DFT results

Si₄CGe₃ in Amm2, No. 38 by DFT (r2SCAN) -> volume 18.4 Å³ per atom
NbZr₃ in Pmm2, No. 25, fixed HfZr₃ cell by DFT (r2SCAN) (remark: doubtful: this method may have relaxed the cell to another structure than the given one) -> density of states within about 0.2 eV of the Fermi level 1.371 states/eV per atom, mean Fermi velocity 2.730 10⁵ m/s, Drude plasma energy (mean over directions) 4.006 eV, resistivity times mean free path, ρλ (mean over directions) 10.82 10⁻¹⁶ Ω m²
Ba₉TeSe₂ in C2/m, No. 12 by AM05 (remark: doubtful: it includes the strain energy of another functional's geometry) -> energy of mixing from Ba3Se and Ba3Te in the R-3m structure 2.906 meV/atom
K₂ThPbSeS₃ in Pm, No. 6 by DFT (r2SCAN) -> lowest optical phonon at the zone centre (negative if imaginary) 41.97 cm⁻¹, mean electronic relative permittivity 5.173, long-wavelength refractive index (mean over directions) 2.274